Task: estimate the LDA result for Er<sub>3</sub>MgHg<sub>4</sub> in Im-3m, cubic (remark: 4f moments left out).
Answer: magnetic moment 0.00 μ_B/atom

Q: What does r²SCAN+U give for potassium cuprate(III) (KCuO<sub>2</sub>) in Cmcm, orthorhombic (temperature: 300)?
A: The c-axis lattice thermal conductivity at 300 K from the Boltzmann transport equation with r2SCAN+U is 13.32 W m-1 K-1.

Task: estimate the HSE06+D3 result for orthorhombic gallium(III) selenide in Imm2, orthorhombic.
Answer: computed smallest direct gap 1.78 eV, computed fundamental gap including spin–orbit effects 1.66 eV, calculated density 5.25 g cm⁻³ and energy relative to the most stable decomposition products 8 meV atom⁻¹
As measured, Ga2Se3 (α, sphalerite, F-43m) has a smallest direct gap of 2.1 eV. As measured, Ga2Se3 (β, Cc) has a band gap of 2.04 eV (77 K, indirect, electroabsorption).

Q: What does Ziman's formula (on r²SCAN's electron-phonon coupling, with PBEsol's spin-orbit correction) give for Ti<sub>3</sub>WC<sub>4</sub> in P6<sub>3</sub>/mmc, hexagonal (spin-orbit: if heavy)?
A: The phonon-limited TCR at 300 K is 0.494 % per K.

Q: What does HSE06, on the structure from r²SCAN+U, of the electrons alone, at long wavelengths give for Ca<sub>4</sub>CrIrV<sub>2</sub>O<sub>12</sub> in P-1, triclinic?
A: The n is 2.828 and the birefringence is 0.111.

Task: estimate the derived from AMSET without the carriers' screening of phonons (r²SCAN's bands fitted to HSE06's, with spin-orbit coupling), and from the phonons' Boltzmann equation (r²SCAN+rVV10) result for NaPbLaTe<sub>3</sub> in Imm2, orthorhombic (temperature: 600, bands: hse06, carriers: holes, doping: 19).
Answer: p-type zT_max at 600 K with κ<sub>lat</sub> extrapolated from 300 K 0.65

Q: What does HSE06 give for AgHgCdInS<sub>4</sub> in I-4, tetragonal?
A: The computed smallest direct gap is 1.31 eV.

Q: What does r2SCAN give for Y<sub>7</sub>O<sub>6</sub>F<sub>9</sub> in Pc, monoclinic?
A: The average volume per atom is 13.2 Å³ per atom.